Calculated properties

[MS-B86bl] La3Y2Au3, (001) film, slab thickness of about 11 Å, surface indexed in the ordered cell: calculated band gap = 0.00 eV
[PBEsol+DMFT] ordered ScVGe0.5Si0.5 in P4mm, #99, Ga dopant on a Ge site (Ga(Ge)), 1 of 4 replaced: largest lasting magnetic moment of any d shell in the paramagnetic regime = 0.281 μB, max. instantaneous d moment = 1.901 μB
[PBEsol] zircon-type lutetium vanadate, Cd dopant on a vanadium site (Cd(V)), 1 of 6 replaced (remark: doubtful): ΔE_sub = 11.97 eV
[LDA] AgCuGa4 in P4/mmm, #123, Zn dopant on an Ag site (Zn(Ag)), 1 of 4 replaced: electronic DOS in a window of about ±0.4 eV centered on the Fermi energy = 0.302 states/eV per atom
[mBEEF] BaWN3 in C2/m, #12, (010) surface, film 7.7 angstroms in thickness: ionization potential = 3.05 eV
[sX-LDA] LiTlSe2 in I-42d, #122, (110) surface, film 10.5 angstroms in thickness: electron affinity (EA) = 4.81 eV
[HSE06] CoNi3GeSi3 in Pmm2, #25, Ag dopant on a Ni site (Ag(Ni)) (10-fold site), 1 of 12 replaced: electronic DOS in a window of about ±0.4 eV centered on the Fermi energy = 0.134 states/eV per atom
[r2SCAN] BaAgAsTe3 in P2_1/m, #11: average volume per atom = 31.6 Å^3/atom
[r2SCAN] ordered Ge0.6Si0.4 in I4_1/amd, #141, neutral Si on the Ge site (Si(Ge)) (next to 4 Ge), 30-atom host supercell: average outward breathing displacement of the defect's nearest neighbours = -0.039 Å, maximum host-atom displacement = 0.039 Å
[LDA] Zn4Se5O3 in P-43m, #215: formation enthalpy = -0.01 eV atom⁻¹
[PBEsol] PdAu5InSb in Amm2, #38: Au–neighbour distance averaged over the 12 closest atoms = 2.939 Å
[HSE06] NaSrLaBr6 in P3, neutral H interstitial, 27-atom cell: calculated HOMO-LUMO energy gap ΔEHL = 2.638 eV, net μ_spin per cell = 1 μB
[PBEsol] Fe5Pt4Ni in Pmmm, (110) surface, 8.6 Å film: work function Φ = 5.13 eV
[HSE06] rock-salt SnTe in Fm-3m, Rh substituting for Sn, 1 in 16 (remark: doubtful): net μ_spin per cell = 1 μB
[MACE-MPA-0 (machine-learned potential)] Sc2SbSe in R-3m, #166 (remark: without LO-TO splitting): ω_max(Γ) = 182 1/cm
[r2SCAN] Ta2Ni3Zn in P6_3/mmc, #194, (10-10) surface, film 8.4 angstroms in thickness: calculated band gap = 0.00 eV
[LDA] CdSb2 in P-3m1, #164, (0001) surface, film 11.0 angstroms in thickness: work function Φ = 5.27 eV
[r2SCAN] Mg6SSe5 in P31m, #157: average volume per atom = 25.5 Å^3/atom
[HSE06] Hf3C2Sn MAX phase, Bi dopant on a Sn site (Bi(Sn)), 1 of 6 replaced: electronic DOS in a window of about ±0.4 eV centered on the Fermi energy = 0.223 states/eV per atom
[r2SCAN] ScRuSi in P-62m, (10-10) surface, 17.8 Å film: electronic DOS in a window of about ±0.2 eV centered on the Fermi energy = 0.367 states/eV per atom
[SCAN] MgGa in Cmcm, #63, In dopant on a Mg site (In(Mg)), 1 of 12 replaced: electronic DOS in a window of about ±0.4 eV centered on the Fermi energy = 0.274 states/eV per atom
[v2-sregTM] Zr3Co2PdAl3 in P31m, #157, neutral Pd on the Al site (Pd(Al)), 27-atom host supercell: electronic DOS in a window of about ±0.4 eV centered on the Fermi energy = 0.672 states/eV per atom
[PBEsol] MgV2O4 in I4_1/amd, #141, Cu dopant on a vanadium site (Cu(V)), 1 of 8 replaced: ΔE_sub = 3.28 eV
[DD-r²SCANH] 1T-platinum disulphide, Fe dopant on a Pt site (Fe(Pt)), 1 of 9 replaced (remark: doubtful: the moment doesn't fit the electron count, so bands are partly filled on this k-mesh): calculated maximum gap around the Fermi energy = 0.635 eV, calculated HOMO-LUMO energy gap ΔEHL = 0.000 eV, net μ_spin per cell = 1 μB, largest atomic spin magnetic moment = 1.125 μB [expt.: undoped PtS2 (P-3m1): band gap 0.95 eV]
[rev-vdW-DF2] ZrCoSi in Pnma, #62, Hf dopant on a Zr site (Hf(Zr)), 1 of 8 replaced: electronic DOS in a window of about ±0.4 eV centered on the Fermi energy = 0.704 states/eV per atom
[rVV10] Sc5SeS5 in P-1, #2: electronic DOS in a window of about ±0.4 eV centered on the Fermi energy = 0.403 states/eV per atom
[HSE12] Mg6NiO8 in Fm-3m, #225: average electron effective mass = 0.90 m_0
[PBEsol] RaAl2Te4 in I422, yttrium on the radium site, 1 out of 4 (remark: doubtful): ΔE_sub = 1.89 eV
[optB86b-vdW] HfB (hafnium monoboride) in Cmcm, #63, (001) surface, film 8.0 angstroms in thickness: work function Φ = 3.56 eV
[r²SCAN-L] ordered In0.8Al0.2As0.8Sb0.2 in Cm, #8: average volume per atom = 28.8 Å^3/atom
[r2SCAN] MgTiIrPt in I-4m2, (100) surface, 4.1 Å film: electronic DOS in a window of about ±0.2 eV centered on the Fermi energy = 0.607 states/eV per atom
[r2SCAN] PdSi3P4 in I-42m, #121, Ge dopant on a Si site (Ge(Si)) (site 2 of 2), 1 of 12 replaced: unit cell dimension a = 5.276 Å, cell length c = 10.54 Å, average of the 4 shortest interatomic distances from the doping site = 2.359 Å, relative variation of the volume per atom = 0.733 %